Simulation summary

| compound | system | functional | remark | solution energy E_sol of Al from corundum and H₂O, with release of monoclinic ZrO₂ [eV per Al] | change in the vacuum level difference across the slab relative to the undoped slab (surface closer to the dopants minus surface farther away) [eV] |
|---|---|---|---|---|---|
| unsupported 6-cation-layer (010) slab cleaved from ferroelectric o-ZrO₂ (Pca21) | spontaneous polarization along c, 2×1 cell, bare surfaces, co-doped with 1 Al (on Zr) and 1 H (interstitial) per 54 Å², dopants in the subsurface (second) cation plane | PBEsol on r²SCAN+rVV10 geometries | not checked against measurements | -0.317 | -0.15 |